## NiPtFe2 (P4/mmm), superlattice with a 2 + 2 repeat
PBE results
remark: doubtful
formation energy: -0.1 eV per atom

## SnSiO4 (P-421m)
PBEsol results
formation energy: -2.2 eV per atom

## MnNi3Al4 (P4/mmm)
PBEsol results
formation energy: -0.6 eV per atom

## Sn2GeSiO8 (Cmmm)
MACE-MPA-0 (machine-learned potential) results
formation energy: -2.0 eV per atom

## K4Ag2AsP (Amm2), superlattice with a 1 + 1 repeat
PET-OMAD-S (machine-learned potential) results
formation energy: -0.4 eV per atom

## YAlSi (Cmcm)
PET-OMAD-S (machine-learned potential) results
formation energy: -0.7 eV per atom

## ZnFeCo2 (P4/mmm)
SevenNet-0 (machine-learned potential) results
formation energy: 0.0 eV per atom

## CsK3Cd2Hg2Sb4 (P2/m), 2 + 2 superlattice
PET-MAD-S 1.6+D3(BJ) (machine-learned potential) results
formation energy: -0.5 eV per atom

## MnCrRhCo (P4/nmm), 1 + 1 superlattice
PET-OMat-S (machine-learned potential) results
formation energy: 0.0 eV per atom

## TiTaN2 (P-6m2)
PET-MAD-S 1.6 (machine-learned potential) results
formation energy: -1.6 eV per atom

## Cs2V2I3Br3 (P-3m1), 2 + 2 superlattice
PET-OMat-S+D3(BJ) (machine-learned potential) results
remark: not the ground state
formation energy: -1.3 eV per atom

## LuScPBi (P2/m), 1 + 1 superlattice
revPBE results
remark: doubtful: it includes the strain energy of another functional's geometry
formation energy: -1.0 eV per atom